{"formula": "TlInBr2", "sg": "Pmma", "xc": "r2SCAN", "hole mass in the heaviest direction [mₑ]": 1.80, "holes' distance to the next band at their edge [eV]": 0.72, "electrons' least distance to the next band, among the states near their edge [eV]": 0.68, "holes' least distance to the next band, among the states near their edge [eV]": 0.63, "distance from the electrons' edge to the other spin's [eV]": 0.00, "distance from the holes' edge to the other spin's [eV]": 0.00}
{"formula": "Na2Pb2O3", "sg": "I2_13", "xc": "r2SCAN", "hole mass in the heaviest direction [mₑ]": 0.23, "holes' distance to the next band at their edge [eV]": 2.10, "electrons' least distance to the next band, among the states near their edge [eV]": 0.59, "holes' least distance to the next band, among the states near their edge [eV]": 1.91, "distance from the electrons' edge to the other spin's [eV]": 0.00, "distance from the holes' edge to the other spin's [eV]": 0.00}
{"formula": "FeSbO4", "sg": "Cmmm", "xc": "r2SCAN", "hole mass in the heaviest direction [mₑ]": 9.833, "holes' distance to the next band at their edge [eV]": 0.96}
{"formula": "Y2O2(CN2)", "sg": "P-3m1", "xc": "r2SCAN", "hole mass in the heaviest direction [mₑ]": 3.48, "holes' distance to the next band at their edge [eV]": 0.05, "least vertical distance from the electrons' band to the next, near its edge [eV]": 1.19, "holes' least distance to the next band, among the states near their edge [eV]": 0.00}
{"formula": "vacancy-ordered double perovskite Rb2ZrCl6", "sg": "Fm-3m", "xc": "r2SCAN+rVV10", "hole mass in the heaviest direction [mₑ]": 1.98, "holes' distance to the next band at their edge [eV]": 0.00, "electrons' least distance to the next band, among the states near their edge [eV]": 0.00, "holes' least distance to the next band, among the states near their edge [eV]": 0.00, "mean mass of the heavier carrier [mₑ]": 2.31, "ratio of the heavier carrier's mean mass to the lighter one's": 1.17}
{"formula": "ordered GeTe0.5Se0.5", "sg": "R3m", "xc": "r2SCAN+rVV10", "hole mass in the heaviest direction [mₑ]": 0.39, "holes' distance to the next band at their edge [eV]": 0.78, "electrons' least distance to the next band, among the states near their edge [eV]": 0.32, "holes' least distance to the next band, among the states near their edge [eV]": 0.56, "complexity factor of the holes": 9.5}
{"formula": "CsAg3Se2", "sg": "C2/m", "xc": "r2SCAN+rVV10", "hole mass in the heaviest direction [mₑ]": 5.91, "holes' distance to the next band at their edge [eV]": 0.16, "electrons' least distance to the next band, among the states near their edge [eV]": 1.15, "holes' least distance to the next band, among the states near their edge [eV]": 0.01}
{"formula": "1T-Sc2CCl2", "sg": "P-3m1", "xc": "r2SCAN+rVV10", "hole mass in the heaviest direction [mₑ]": 44.67, "holes' distance to the next band at their edge [eV]": 0.00, "electrons' least distance to the next band, among the states near their edge [eV]": 2.95, "holes' least distance to the next band, among the states near their edge [eV]": 0.00, "mean hole mass within the layers [mₑ]": 1.29}
{"formula": "LiCuTeBr6", "sg": "R3", "xc": "r2SCAN+D4", "hole mass in the heaviest direction [mₑ]": 38.38, "density-of-states mass of the holes [mₑ]": 9.50, "holes' distance to the next band at their edge [eV]": 0.00, "holes' least distance to the next band, among the states near their edge [eV]": 0.00, "mean hole mass within the layers [mₑ]": 3.44}
{"formula": "Sr2BiTaO6", "sg": "Cmc2_1", "xc": "r2SCAN", "hole mass in the heaviest direction [mₑ]": 22.6, "holes' distance to the next band at their edge [eV]": 0.67, "electrons' least distance to the next band, among the states near their edge [eV]": 0.62, "holes' least distance to the next band, among the states near their edge [eV]": 0.57, "distance from the electrons' edge to the other spin's [eV]": 0.00, "distance from the holes' edge to the other spin's [eV]": 0.00}
{"formula": "Ba3ZnNb2O9", "sg": "P-3m1", "xc": "r2SCAN", "hole mass in the heaviest direction [mₑ]": 1.84, "holes' distance to the next band at their edge [eV]": 0.00, "electrons' least distance to the next band, among the states near their edge [eV]": 0.11, "holes' least distance to the next band, among the states near their edge [eV]": 0.00}
{"formula": "Tl2WO4", "sg": "P-3m1", "xc": "r2SCAN", "hole mass in the heaviest direction [mₑ]": 3.12, "holes' distance to the next band at their edge [eV]": 0.84, "electrons' least distance to the next band, among the states near their edge [eV]": 0.20, "holes' least distance to the next band, among the states near their edge [eV]": 0.41, "distance from the electrons' edge to the other spin's [eV]": 0.00, "distance from the holes' edge to the other spin's [eV]": 0.00}
{"formula": "SrMn2Sb2", "sg": "P-3m1", "xc": "r2SCAN", "hole mass in the heaviest direction [mₑ]": 1.40, "holes' distance to the next band at their edge [eV]": 0.00, "electrons' least distance to the next band, among the states near their edge [eV]": 0.75, "holes' least distance to the next band, among the states near their edge [eV]": 0.00}
{"formula": "RbTaS3", "sg": "P63mc", "xc": "r2SCAN+rVV10", "hole mass in the heaviest direction [mₑ]": 1.35, "holes' distance to the next band at their edge [eV]": 0.66, "electrons' least distance to the next band, among the states near their edge [eV]": 1.47, "least vertical distance from the holes' band to the next, near its edge [eV]": 0.51}
{"formula": "BiAlBr6", "sg": "P-1", "xc": "r2SCAN+rVV10", "hole mass in the heaviest direction [mₑ]": 18.69, "holes' distance to the next band at their edge [eV]": 0.07, "electrons' least distance to the next band, among the states near their edge [eV]": 0.29, "holes' least distance to the next band, among the states near their edge [eV]": 0.00, "mean mass of the heavier carrier [mₑ]": 5.15, "ratio of the heavier carrier's mean mass to the lighter one's": 5.43}
{"formula": "SrHfSeS2", "sg": "Pnma", "xc": "r2SCAN+rVV10", "hole mass in the heaviest direction [mₑ]": 4.44, "holes' distance to the next band at their edge [eV]": 0.10, "electrons' least distance to the next band, among the states near their edge [eV]": 0.08, "holes' least distance to the next band, among the states near their edge [eV]": 0.00, "distance from the electrons' edge to the other spin's [eV]": 0.00, "distance from the holes' edge to the other spin's [eV]": 0.00}
{"formula": "Tl3I2Br", "sg": "Cmmm", "xc": "r2SCAN+rVV10", "remark": "or more", "hole mass in the heaviest direction [mₑ]": 50}
{"formula": "Sr3P4", "sg": "Fdd2", "xc": "r2SCAN", "hole mass in the heaviest direction [mₑ]": 2.367, "holes' distance to the next band at their edge [eV]": 0.26, "complexity factor of the electrons": 1.3}
{"formula": "NaAgO", "sg": "I4/mmm", "xc": "r2SCAN", "hole mass in the heaviest direction [mₑ]": 7.509, "least vertical distance from the holes' band to the next, near its edge [eV]": 0.20}
{"formula": "NaSH", "sg": "R3m", "xc": "r2SCAN+rVV10", "hole mass in the heaviest direction [mₑ]": 2.20, "holes' distance to the next band at their edge [eV]": 0.00, "least vertical distance from the electrons' band to the next, near its edge [eV]": 3.58, "holes' least distance to the next band, among the states near their edge [eV]": 0.00, "distance from the electrons' edge to the other spin's [eV]": 0.00, "distance from the holes' edge to the other spin's [eV]": 0.00}
{"formula": "Ca2InS2Br3", "sg": "C2/m", "xc": "r2SCAN+rVV10", "remark": "or more", "hole mass in the heaviest direction [mₑ]": 50}
{"formula": "Pb2ZrTiO6", "sg": "P4mm", "xc": "a calculation of effective masses (r2SCAN on HSE06's structure, without spin-orbit coupling)", "hole mass in the heaviest direction [mₑ]": 1.20, "holes' distance to the next band at their edge [eV]": 0.00, "electrons' least distance to the next band, among the states near their edge [eV]": 0.09, "holes' least distance to the next band, among the states near their edge [eV]": 0.00}
{"formula": "CsCd4As2I3", "sg": "C2", "xc": "r2SCAN+rVV10", "hole mass in the heaviest direction [mₑ]": 2.18, "holes' distance to the next band at their edge [eV]": 0.00, "electrons' least distance to the next band, among the states near their edge [eV]": 2.27, "holes' least distance to the next band, among the states near their edge [eV]": 0.00, "distance from the electrons' edge to the other spin's [eV]": 0.00, "distance from the holes' edge to the other spin's [eV]": 0.00}
{"formula": "NaMnBi", "sg": "P4/nmm", "xc": "r2SCAN", "hole mass in the heaviest direction [mₑ]": 3.59, "density-of-states mass of the holes [mₑ]": 2.23, "holes' distance to the next band at their edge [eV]": 0.00, "holes' least distance to the next band, among the states near their edge [eV]": 0.00}